| compound | method | remark | hopping diffusion barrier in the easiest direction [eV] |
|---|---|---|---|
| single Hf atom adsorbed on Ti(0001) | r²SCAN+rVV10 | this method missed its lab check on barriers | 0.046 |